DFT results

Calculations on an O atom (in O4Ru; bonded to Ru, and to C of the surface) of reacted RuO4 (turned into CH3O4Ru (with CH3 from the slab, on Si)) on α-cristobalite SiO2(101) with 4.9 Si-CH3 per nm² (coverage 0.61 per nm²) with PBEsol ΔSCF on r²SCAN+rVV10 geometries (remark: its lab check passed, but had no case like this; other products may be lower; less sure, as electrons probably drifted into a level that the hole pulls down) yield a core-level O 1s binding energy (from the vacuum level of the adsorbate-free surface, calibrated to one measured line) of 537.75 eV and a core-level O 1s binding-energy shift (relative to the substrate's own line) of 0.95 eV.
With LAK on r²SCAN geometries, we obtain for an O atom (bonded to 1 In and 2 Ga; 3.67 Å from the defect) at interstitial H (charge +1; as a hydroxyl; nearest metals Ga at 2.5 Å, Ga at 2.5 Å, In at 2.8 Å, In at 2.8 Å and Ga at 3.2 Å) in non-crystalline InGaZnO4 (remark: such values missed their lab check; a learned potential made the glass; includes a lasting rearrangement of the glass) a quadrupole coupling C_Q of ¹⁷O of 5.27 MHz.
With rev-vdW-DF2, we obtain for the reaction SiH4* + F* → SiH3* + HF* on Si-terminated HfSi(210) (axes b < c < a) (remark: not checked against measurements) a reaction energy (each species adsorbed separately) of 1.33 eV.
With DD-RSH-CAM, we obtain for B(N) in scandium aluminum nitride ScAl7N8 (Cm) (ordered alloy, Wyckoff position 2a, coordinated by 4 Al at an average distance of 1.94 Å) a distance from the B atom to its nearest neighbour, N (charge +6) of 1.45 Å, a displacement of the B atom from the lattice site (charge +6) of 2.31 Å, a distance from the B atom to its nearest neighbour, N (charge +5) of 1.46 Å, a displacement of the B atom from the lattice site (charge +5) of 2.28 Å and a displacement of the B atom from the lattice site (charge +4) of 2.23 Å.
Calculations on an As-vacancy defect near the Al2O3–In0.5Ga0.5As(001) (cation-terminated) interface (7.9 Å into the In0.5Ga0.5As from interface 1, the upper cation-terminated (001) face of In0.5Ga0.5As against Al2O3, at a site bonded to 2 Ga + 2 In, Fermi level at the VBM of In0.5Ga0.5As, against grey As) with HISS (remark: one site in one model; not checked against measurements) yield a formation energy (charge +1) of 2.44 eV, a formation energy (charge 0) of 3.41 eV and a formation energy (charge -2) of 5.74 eV.
Calculations on the (Zn(Al) + Mg(Al)) complex in alpha-aluminum oxide (most stable configuration of each charge state) with DD-r²SCAN (remark: the supercell may bias an open shell's anisotropy; not checked against measurements) yield a lowest principal value of the elastic dipole (positive if it expands the crystal) (charge 0) of 11.0 eV, a middle principal value of the elastic dipole (positive if it expands the crystal) (charge 0) of 19.5 eV and a highest principal value of the elastic dipole (positive if it expands the crystal) (charge 0) of 23.1 eV.
Calculations on (CH3)3CNH2* → CH3C(CH2)(CH3)NH2* + H* on Mo(110) precovered with 8.0 Cl/nm² (lateral cell area: 1.12 nm²) with rev-vdW-DF2 (remark: this method missed its lab check on clean surfaces' barriers; the layer rearranges into a higher form than its reference, and a lower one may exist; the barrier may be too high, as the path starts above the reactants' lowest state) yield an activation barrier from the adsorbed reactant of 1.34 eV.
With PBEsol ΔSCF on r²SCAN+rVV10 geometries, we obtain for an N atom (in C16H41HfN4; bonded to 2 C and Hf; one of 3 alike) of reacted Hf(NEt2)4 (turned into C16H41HfN4 (with H from the slab, on O)) on hydroxylated monoclinic HfO2(-111), with 2.3 terminal OH and 2.3 bridging OH per nm² (coverage 0.57 per nm²) (remark: its lab check passed, but had no case like this; other products may be lower) a core-level N 1s binding energy (from the vacuum level of the adsorbate-free surface, calibrated to one measured line) of 402.13 eV.
With ωB97M-V/SMD//B3LYP-D4, we obtain for the intermediate in the aqueous cleavage of the Si-O bond of SiF-O at a corner of the cube Si8O12, whose other corners bear H (a cluster model of SiO2) by HF with H3O⁺ (3 further explicit waters, etchant at 1 mol/L, its parts already together, associative path; at this point: adduct) a Si-O Wiberg bond order (bond to the leaving group) of 0.61, an intrinsic atomic orbital charge on the central Si of 1.96 e and an intrinsic atomic orbital charge on the leaving O of -0.98 e.
Calculations on a shorted capacitor of polar (Pca21) ZrO2 (001) on Ti-ended TiN(111) and under Mo(110) (8 cation planes thick, rock-salt TiN and bcc Mo strained to fit the film, abrupt single-domain model, polarization counted from cubic fluorite, at the bottom electrode) with spin-polarized r²SCAN+rVV10 on geometries relaxed without spin (remark: the same calculation in r2SCAN+rVV10 missed its lab check; a band edge is near the Fermi level in r2SCAN+rVV10, so carriers may spill into the film; electrons in the film probably pin an interface's barrier; includes any change in the interface's bonding) yield a change in the electron barrier on polarization switching (pointing away from the electrode minus toward it) of 0.65 eV.
Calculations on a surface Zr atom (bonded to 6 O, and to Cl of the adsorbate; 1.3 Å below the adsorbate-free surface's top heavy atom) beside intact adsorbed AlMe2Cl on clean (-111) face of ZrO2 in the monoclinic phase (adsorption density 0.75 nm⁻²) with PBEsol ΔSCF on r²SCAN+rVV10 geometries (remark: its lab check passed, but had no case like this; its calibration, in a metal, may not carry over; less sure for a transition metal in a compound) yield a core-level Zr 3d5/2 binding energy (from the vacuum level of the adsorbate-free surface, calibrated to one measured line) of 186.48 eV.
With PBE0-D3(BJ)/SMD//B3LYP-D4, we obtain for Ti–O bond cleavage in TiF3-OTi(OH)3 (a cluster model of TiO2) by HF in aqueous solution (plus 3 explicit H2O, etchant conc. 1 M, route beginning with attachment of the incoming group to the metal) (remark: this method missed its lab check; the change with temperature is unreliable; the metal has fewer neighbors than in many solids, so may react far more easily than its film; the metal may hold too few waters; ωB97M-V's barriers on metals are below measured ones; forms with a further bridge, which can be much lower, were left out) a log10 of the Eyring rate per bond in s⁻¹ (80 °C, 1 mol/L of etchant) of 5.3.
Calculations on the (C(i) + C(i)) complex in 4H-silicon carbide (most stable configuration of each charge state) with r²SCAN (remark: not checked against measurements) yield a relaxation volume (charge +1, Fermi level at the valence band top) of 20.6 Å³, a relaxation volume (charge +1, Fermi level at the conduction band bottom) of 21.0 Å³, a slope of the formation energy with tensile biaxial strain in the (001) plane (charge +1, Fermi level at the valence band top) of -779 meV/%, a slope of the formation energy with tensile strain under uniaxial stress along [100] (charge +1, Fermi level at the valence band top, minimum over orientations) of -436 meV/% and a slope of the formation energy with tensile strain under uniaxial stress along [100] (charge +1, Fermi level at the valence band top, maximum over orientations) of -64 meV/%.
Calculations on the reaction Ca* + NbF5(g) → [1 Nb in Ca's place, with 3 F adsorbed]* + CaF2(g) at a top Ca atom (originally bonded to 5 O) on clean CaO(100) surface (A = 1.37 nm² per surface cell) with rev-vdW-DF2//r²SCAN+rVV10 (remark: not checked against measurements) yield a reaction energy of the conversion of -1.63 eV.
Calculations on a Ga atom (bonded to 5 O; to 4 O without the defect; 3.39 Å from the defect) at an O vacancy holding one H (charge +1; as H on metal; the missing O was bonded to 2 Ga and 1 Zn; nearest metals Ga at 1.7 Å, Zn at 2.0 Å, Ga at 2.9 Å, Zn at 3.1 Å and Ga at 3.4 Å) in amorphous Ga-Zn-O with Ga:Zn = 1:5 with LAK on r²SCAN geometries (remark: such values missed their lab check; a learned potential made the glass) yield a quadrupole coupling C_Q of ⁷¹Ga of -23.2 MHz.
With r²SCAN, we obtain for Cl on O's site in amorphous In-Ga-Zn oxide (In:Ga:Zn = 10:1:1) (at an O site originally bonded to Ga at 1.86 Å, Ga at 1.87 Å, Zn at 1.97 Å) (remark: a learned potential made the glass; not checked against measurements; one site in one model) a reaction energy of filling the O vacancy (negative if favourable) (from ½Cl2, charge +2 when empty and +1 when filled, Fermi level at the conduction band minimum) of -1.14 eV.
With DD-r²SCAN, we obtain for W(Al) in wurtzite aluminum nitride (spin-polarized, total moment 3 μB at charge state 0 and 4 μB at charge state -1) (remark: the spin is unsure; such values missed their lab check) a relaxation energy (charge 0, from the geometry of charge -1) of 0.99 eV, a Huang Rhys factor (charge 0, from the geometry of charge -1) of 29, an effective phonon energy (charge 0, along the 0/-1 configuration coordinate) of 29 meV, a relaxation energy (charge -1, from the geometry of charge 0) of 0.75 eV, a Huang Rhys factor (charge -1, from the geometry of charge 0) of 23 and an effective phonon energy (charge -1, along the 0/-1 configuration coordinate) of 25 meV.
Calculations on an O atom (bonded to 1 Ga and 3 Zn; 2.79 Å from the defect) at an O vacancy (charge +2; the missing O was bonded to 1 Ga and 3 Zn; nearest metals Ga at 1.8 Å, Zn at 2.0 Å, Zn at 2.3 Å, Zn at 2.5 Å and Ga at 2.9 Å) in amorphous phase of In-Ga-Zn-O with 1:1:4 cation stoichiometry with r²SCAN (remark: not checked against measurements; a learned potential made the glass; without the cell's charged background, about 0.2 eV higher per unit of positive charge; with the core hole its sign may differ) yield an initial-state O 1s binding-energy shift (relative to its element's mean in the defect-free film) of 0.58 eV and an initial-state O 1s binding-energy shift (relative to the same atom without the defect) of 0.44 eV.
With HSE06 on r²SCAN geometries, we obtain for an O atom (of a hydroxyl; neighbours Ga at 2.02 Å (which has 5 O), In at 2.11 Å (5 O); H at 0.979 Å; 0.98 Å from the defect) at interstitial H (charge -1; as a hydroxyl; nearest metals Ga at 2.4 Å, Ga at 2.5 Å, In at 2.6 Å, Ga at 3.0 Å and Ga at 3.1 Å) in amorphous In-Ga-O with In:Ga = 1:5 (remark: such values missed their lab check; a learned potential made the glass; metals trap two of the electrons, and in HSE06 such forms are almost never as stable as charge +1) a quadrupole coupling C_Q of ¹⁷O of 6.51 MHz and a field-gradient asymmetry η of 0.58.
With rev-vdW-DF2//r²SCAN+rVV10, we obtain for the etch reaction 1/2 Sc2O3(s) + 3 Hhfac(g) → Sc(hfac)3(g) + 1.5 H2O(g) of bulk Sc2O3 (Ia-3) (remark: only r2SCAN+rVV10 has a lab check's verdict; the last uptake includes an O atom's return to its site) an overall reaction energy per atom removed of -0.47 eV.
With HSE06 on r²SCAN geometries, we obtain for an H atom (neighbours Zn at 1.70 Å (which has 4 O), Zn at 1.82 Å (5 O); nearest O at 2.56 and 2.63 Å) at interstitial H (charge -1; as H on metal; nearest metals Zn at 1.7 Å, Zn at 1.8 Å, Ga at 3.1 Å, Zn at 3.1 Å and Ga at 3.2 Å) in amorphous phase of In-Ga-Zn-O with 3:2:1 cation stoichiometry (remark: such values missed their lab check, which had only other elements; a learned potential made the glass; usually not the lowest form at this charge) a quadrupole coupling C_Q of ²H of 0.062 MHz and a field-gradient asymmetry η of 0.13.
Calculations on a free-standing 0.61 nm thick (001) film of palladium monosilicide (PdSi) (Pnma) (8 atomic layers thick, Si surface and Pd subsurface layers on each side, 0.73 Å apart before relaxation) with PBEsol on rescaled r²SCAN geometries (remark: not checked against measurements) yield an excess energy over the bulk crystal (0 K) of 0.532 eV/atom and an excess energy per nominal surface area (0 K) of 1.79 J/m².
With LC-ωPBE-D3(BJ)/SMD//B3LYP-D4, we obtain for the cleavage of the Sn–O bond by aqueous F⁻ in the SnF3-OSn(OH)3 cluster model of SnO2 (plus 3 explicit H2O, etchant conc. 1 M, route beginning with attachment of the incoming group to the metal) (remark: this method missed its lab check; the change with temperature is unreliable; rough, as its top isn't a saddle; the metal has fewer neighbors than in many solids, so may react far more easily than its film; the metal may hold too few waters; ωB97M-V's barriers on metals are below measured ones; forms with a further bridge, which can be much lower, were left out) a log10 of the Eyring rate per bond in s⁻¹ (80 °C, 1 mol/L of etchant) of 0.9.
With transition-state theory with Eckart tunneling on PBE0-D3(BJ)//ωB97X-D3(BJ), we obtain for the gas-phase protolysis MoH2(EtCp)2 + HI → MoH(EtCp)2I + H2 (remark: the same calculation in ωB97M-V missed its lab check on rates) a log10 of the rate constant in cm³ molecule⁻¹ s⁻¹ (100 °C, high-pressure limit) of -22.9, a log10 of the rate constant in cm³ molecule⁻¹ s⁻¹ (200 °C, high-pressure limit) of -20.9, a log10 of the rate constant in cm³ molecule⁻¹ s⁻¹ (300 °C, high-pressure limit) of -19.6 and a log10 of the rate constant in cm³ molecule⁻¹ s⁻¹ (400 °C, high-pressure limit) of -18.6.
Calculations on bond scission in RhH(PF3)4* to give RhH(PF3)3* and PF3* on Rh(111) with a pre-existing CO adlayer of density 5.7 nm⁻² (lateral cell area: 1.57 nm²) with rev-vdW-DF2 (remark: this method missed its lab check on clean surfaces' barriers) yield an activation barrier from the adsorbed reactant of 0.06 eV.
With r²SCAN molecular dynamics, we obtain for the recoil ejection of Cl from the surface of Cl/Cu(110) at a coverage of 16.7 atoms/nm² (single trajectory, Cl bonded to 2 Cu atoms of the slab and 2.61 Å lower than the highest atom, given 5.866 eV of kinetic energy along the outward normal, 0.72 nm² supercell, T = 0 K) a greatest force pulling the Cl back of 1.49 eV/Å, a rise of the Cl at the greatest force of 0.52 Å, an angle of its flight from the normal (as the Cl comes clear) of 8 degrees, a kinetic energy of its lateral motion (as the Cl comes clear) of 0.02 eV, a kinetic energy of the slab (as the Cl comes clear) of 0.77 eV and a largest displacement in the slab (as the Cl comes clear) of 0.86 Å.
Calculations on interfacial Cu replacing Al in the CSL-matched NiAl(110)/AlN(000-1) interface with N-terminated wurtzite AlN (one solute atom per 0.93 nm², with AlN strained 3.7% and -2.7% to fit a 8:11 surface-cell match at 12.4° rotation) with GGA-PBEsol (remark: not checked against measurements; an idealized interface, with no sites tried inside the AlN) yield a segregation energy from a substitutional site in bulk NiAl (negative if bound) (most stable site) of -0.29 eV.
With r²SCAN, we obtain for a Zn atom (bonded to 3 O at 1.89 to 1.96 Å) in amorphous Ga-Zn-O with Ga:Zn = 1:2 (melt-quench model no. 6, without defects) (remark: such values missed their lab check; a learned potential made the glass) a quadrupole coupling C_Q of ⁶⁷Zn of 48.2 MHz and a field-gradient asymmetry η of 0.36.
With HSE06 on r²SCAN+rVV10 geometries, we obtain for ZrO2 in the tetragonal P42/nmc structure with Ho replacing 18.8% of the cations, charge-balanced by vacancies on 4.69% of the O sites (relaxed lattice parameters and positions (zero stress), one Zr26Ho6O61 SQS, no configurational averaging) (remark: not checked against measurements; nearer to cubic than to tetragonal; 4f levels left out) a calculated band gap (counting any defect levels) of 5.41 eV.
With r²SCAN, we obtain for the (Sc(Mg) + B(Mg)) complex in rocksalt magnesium oxide (charge +2, Cs symmetry, local vibrational mode: the highest of 4) (remark: its lab check passed, but had no case like this) a harmonic wavenumber of 1151 cm-1 and a harmonic wavenumber (¹⁰B in place of ¹¹B at the defect's B) of 1193 cm-1.
Calculations on Be(B) in hexagonal boron nitride (at the measured lattice, charge 0, spin 1/2, about C2v symmetry, nucleus: N with 3 B at 1.44 to 1.45 Å, 2.45 Å from the atom with the most spin, mean of 2 alike) with DD-PBE0 on HSE06 geometries yield an isotropic ¹⁴N hyperfine coupling a of 1.90 MHz, an axial ¹⁴N hyperfine coupling b (A∥ = a + 2b) of 2.57 MHz, a quadrupole coupling eQVzz/h of ¹⁴N of -0.45 MHz and a net spin on the atom (in its Voronoi cell) of 0.049 electrons.
With PBEsol on HSE06 geometries, we obtain for an O vacancy with added N (charge +5; 3.5 Å into the amorphous InGaZnO4 from the interface; nearest its centre are N at 0.0 Å, O at 1.2 Å and O at 1.2 Å) in a stack of amorphous Al2O3 on amorphous InGaZnO4 (remark: atoms' shifts narrowly missed their lab check; one small model of the interface; includes a wider rearrangement of the stack; an unsure alignment; atoms move off their sites; the defect has rebonded away from its first site) an initial-state O 1s binding-energy shift caused by the defect (one atom 1.2 Å from the defect's centre, the lower in value of 2 sorts there) of 3.94 eV, an initial-state O 1s binding-energy shift caused by the defect (one atom 1.2 Å from the defect's centre, the higher in value of 2 sorts there) of 4.30 eV, an initial-state Ga 2p binding-energy shift caused by the defect (one atom 2.1 Å from the defect's centre) of 1.09 eV, an initial-state O 1s binding-energy shift caused by the defect (one atom 2.9 Å from the defect's centre) of 0.81 eV, an initial-state O 1s binding-energy shift caused by the defect (one atom 3.0 Å from the defect's centre) of 0.81 eV and an initial-state O 1s binding-energy shift caused by the defect (one atom 3.1 Å from the defect's centre) of 0.82 eV.